Calculated properties

GGA-PBE predicts that IrIn2 [Fddd] has a compression modulus of 110 GPa.

GGA-PBE predicts that Zr<sub>3</sub>Si<sub>2</sub>OS<sub>3</sub> [P4/nmm, tetragonal] has a compression modulus of 136 GPa.

r²SCAN predicts that Y<sub>2</sub>Ir<sub>7</sub> [R-3m, rhombohedral] has a compression modulus of 235 GPa.

r²SCAN gives double perovskite La<sub>2</sub>ZnTiO<sub>6</sub> a compression modulus of 165 GPa.

r²SCAN gives TiNbGaC [R-3m, rhombohedral] a compression modulus of 162 GPa.

r²SCAN+rVV10 gives Rb<sub>4</sub>BaU<sub>3</sub>O<sub>12</sub> [Fmm2, orthorhombic] (no spin) a compression modulus of 68 GPa.

GGA-PBE gives L12 ZrPt3 [Pm-3m] a compression modulus of 223 GPa.

r²SCAN predicts that NaLi<sub>2</sub>ScBi<sub>2</sub> [P-3m1, trigonal] has a compression modulus of 37 GPa.

r²SCAN predicts that TlPb<sub>2</sub>SbTe<sub>4</sub> [R-3m, rhombohedral] has a compression modulus of 33 GPa.

r²SCAN predicts that Re2CoN [P-6m2] has a compression modulus of 341 GPa.

r²SCAN gives CaLuAu<sub>2</sub>Si<sub>2</sub> [P-6m2, hexagonal] (no spin) a compression modulus of 81 GPa.

r²SCAN gives ScPt<sub>4</sub>AgGe [P4/mmm, tetragonal] (no spin) a compression modulus of 186 GPa.